First-principles data

C14H10AgN5O3S2 [P2/c] by HSE06 → theoretical E_g^dir 3.11 eV, theoretical band gap including spin-orbit coupling 2.85 eV